Computed values

* Co (cobalt) (P63/mmc), step running along the [0001] direction on the (10-10) facet, monolayer-high step on the unreconstructed (2-1-10) vicinal surface, 3.7 Å wide terraces with closely spaced top two planes, PBEsol minimum-energy edge termination with 7-fold coordinated Co as its least coordinated atom: GGA-PBEsol reduction in step energy per period due to relaxation 52 meV, additional missing neighbours per period along the step compared with the terraces (within 2.92 Å) 3, repeat distance along the step 3.96 angstrom, height of the surface step 2.13 angstrom